{"compound": "trigonal Hg1 Mn1 S2", "space_group": "P3m1, trigonal", "method": "GGA-PBE", "remark": "not the ground state", "largest spin moment on one atom [μB]": 4.180}